Computed values

Within r2SCAN+rVV10, a surface Ti atom (bonded to 5 N, and to O of the adsorbate; 0.1 Å below the adsorbate-free surface's top heavy atom) beside intact adsorbed MeOH on clean TiN(100) surface (coverage 0.86 per nm²) is found to have a minimum Ti–N bond length of 2.06 Å, a longest Ti–N bond length of 2.14 Å and a Ti(surface)-O(adsorbate) bond distance of 2.25 Å.